## amorphous SiO2 with 4.1 OH/nm², reaction O-[C3H9Si]* + NiCp2 → O-Ni(C5H5)* + [C3H9Si]C5H5 (NiCp2 = bis(cyclopentadienyl)nickel) at a full inhibitor layer of (dimethylamino)trimethylsilane (bound by SiMe3(NMe2) + H* → SiC3H9* + C2H7N; 2.8 per nm²), less one molecule per cell,, 1.45 nm² cell
HSE06-D3(BJ)//r²SCAN+rVV10 results
remark: not checked against measurements; a higher saddle may lie on the way; an unconfirmed saddle; one patch of a glass that a learned potential made; the slab has a lower form
ΔE‡ relative to the separated reactants: 2.92 eV
ETS − EIS, with the adsorbed state as initial state (IS): 3.68 eV

## Ge(100)-(2×1), with one H on each dimer atom, reaction PH2(tBu) → PH(tBu)* + H* (PH2(tBu) = (tert-butyl)phosphine), 1.28 nm² cell
rev-vdW-DF2//r²SCAN+rVV10 results
remark: r2SCAN+rVV10 missed its lab check on barriers
ETS − EIS, with the adsorbed state as initial state (IS): 0.93 eV
ΔE‡ relative to the separated reactants: 0.62 eV

## bare (110) face of tungsten, reaction [C6H6N]* + Hf(MeCp)2Me(OMe) → Me* + [C6H6N]Hf(MeCp)2(OMe)* (Hf(MeCp)2Me(OMe) = methoxo(methyl)bis(methylcyclopentadienyl)hafnium) at a full inhibitor layer of aniline (bound by aniline → C6H6N* + ½ H2; 2.7 per nm²), 1.48 nm² cell, gas at 10 Pa
transition-state theory on r²SCAN+rVV10 results
remark: not checked against measurements; an unconfirmed saddle; with estimated vibrations
log10 of the net turnover frequency in s⁻¹ at 150 °C, neglecting competing reactions: -8.6
log10 of the net turnover frequency in s⁻¹ at 250 °C, neglecting competing reactions: -8.0
log10 of the net turnover frequency in s⁻¹ at 350 °C, neglecting competing reactions: -7.6

## β-Si3N4(0001) with 6.0 OH and 6.0 NH per nm², reaction O-H* + MoCl5 → O-MoCl4* + HCl at a full inhibitor layer of bis(dimethylamino)dimethylsilane (bound by SiMe2(NMe2)2 + H* → SiC4H12N* + C2H7N; 2.0 per nm²), 1.50 nm² cell
r²SCAN+rVV10 results
remark: not checked against measurements; the slab has a lower form
ΔE‡ relative to the separated reactants: 1.66 eV
ETS − EIS, with the adsorbed state as initial state (IS): 2.32 eV
shift of the transition-state energy by the inhibitor, inhibited less uninhibited surface, each at its best site: 1.62 eV
E(separated products) − E(separated reactants): 1.20 eV